Simulation summary

With HSE06@PBE, we obtain for YTaS$_4$ (C2/c, No. 15) a theoretical smallest direct gap of 1.683 eV.
With r2SCAN+D3(BJ), we obtain for CuAlTe$_2$ (P3m1, No. 156) (under 6 GPa) (remark: doubtful: the gap is so narrow that the bands may be crossed or inverted) a theoretical smallest direct gap of 0.241 eV. Experiment gives CuAlTe2 (I-42d) at ambient pressure a band gap of 2.06 eV.